Calculated properties

MACE-MPA-0 (machine-learned potential) predicts that InAlPSb (No. 160) has a lowest optical phonon at the zone centre (negative if imaginary) of 49.79 cm⁻¹. DFT (PBE) predicts that the titanium palladium silver silicide TiPdAgSi (No. 216) has a calculated band gap of 0.00 eV. DFT (PBEsol) gives the lanthanum ruthenium aluminum oxide La2RuAlO6 (No. 87) (-0.75% biaxial strain in the (001) plane) a lattice constant a of 5.372 Å, a lattice constant c of 7.855 Å, a density of 7.352 g/cm³, a mean distance to the nearest neighbour of 2.010 Å, a shortest distance from Ru to its first shell of neighbours of 2.014 Å and a longest distance from Ru to its first shell of neighbours of 2.025 Å. DFT (PBEsol) gives ordered W0.75Mo0.25Se2 (No. 187) (-1% biaxial strain in the (0001) plane) a calculated smallest direct gap of 1.388 eV. DFT-LDA gives 1T-tantalum disulfide (-1% uniaxial strain along [1-100]) a lowest optical phonon at the zone centre (negative if imaginary) of 231.8 cm⁻¹. PET-MAD-S 1.6 (machine-learned potential) gives wurtzite InAs (P63mc) (+1.5% shear strain between [1-100] and [11-20]) an energy relative to the unstrained cell of 0.443 meV/atom and a shear stress of 0.361 GPa. DFT (PBEsol) gives PtNi3GeSi3 (No. 6) (+1.5% biaxial strain in the (010) plane) a longest distance from Ge to its first shell of neighbours of 2.504 Å and a strain normal to the (010) plane of -1.957 %. PBEsol+D3(BJ) predicts that AuCu3O8 (Amm2) (at 8 GPa) has a calculated band gap of 0.00 eV. revPBE gives Li4CaCdSi2 (R-3m) a density of states within about 0.2 eV of the Fermi level of 0.206 states/eV per atom. DFT (PBEsol) predicts that FeCoNi intermetallic (No. 38) (+1.5% biaxial strain in the (001) plane) has a lattice constant a of 4.104 Å, a lattice constant b of 2.487 Å, a lattice constant c of 12.71 Å, a density of 8.877 g/cm³, a mean distance to the nearest neighbour of 2.448 Å and a shortest distance from Ni to its first shell of neighbours of 2.440 Å. DFT (PBEsol) gives the strontium zirconium titanium oxide Sr2ZrTiO6 (No. 38) a volume of 13.2 Å³ per atom. HSE06 hybrid DFT predicts that rhombohedral barium titanate (No. 160) (+2% uniaxial strain along [0001]) has a calculated smallest direct gap of 4.669 eV. Measurements on unstrained BaTiO3 (P4mm) find a smallest direct gap of 3.05 eV (298 K, optical absorption).